DFT results

Compound & System & Theory & Remark & Result \\
\hline
polar Pca2_1 ZrO$_{2}$(001) slab between the (110) faces of two molybdenum electrodes shorted together & 8 cation planes thick, bcc Mo strained to fit the film, abrupt single-domain model, polarization counted from cubic fluorite, with 1 O added for each outermost cation at its top interface, polarized away from the top interface, planes counted from the interface that the polarization points away from & r²SCAN+rVV10 & not checked against measurements & cation–anion polar displacement along the film normal in cation plane 7 0.27 Å \\
(0001)-oriented wurtzite Al$_{0.67}$Sc$_{0.33}$N between shorted (110)-oriented molybdenum electrodes & 8 cation planes thick, ordered alloy with zigzag chains of the rarer cation, bcc Mo strained to fit the film, abrupt single-domain model, polarized from bottom to top, with one N vacancy in the layer of cation plane 5 from the bottom, one per 83 Å², neutral cell, planes counted from the interface that the polarization points away from & r²SCAN+rVV10 & not checked against measurements & cation–anion polar displacement along the film normal in cation plane 7 0.55 Å; cation–anion polar displacement along the film normal in cation plane 8 0.58 Å \\